{"compound": "Ta3NbAs2P2", "space_group": "Cm", "method": "r²SCAN", "average distance between Nb and its 6 nearest neighbours [angstrom]": 2.580, "average distance between Ta and its 6 nearest neighbours [angstrom]": 2.576}
{"compound": "Ta₄ZrNbC₂N₄", "space_group": "#8", "method": "r²SCAN", "average distance between Nb and its 6 nearest neighbours [angstrom]": 2.219, "average distance between Zr and its 6 nearest neighbours [angstrom]": 2.253}
{"compound": "Ta2Nb3VAsP5", "space_group": "Cm", "method": "r²SCAN", "average distance between Nb and its 6 nearest neighbours [angstrom]": 2.551, "average distance between V and its 6 nearest neighbours [angstrom]": 2.469}
{"compound": "Zr₄NbV₃W₄", "space_group": "#10", "method": "r²SCAN", "average distance between Nb and its 6 nearest neighbours [angstrom]": 2.707, "average distance between V and its 6 nearest neighbours [angstrom]": 2.661}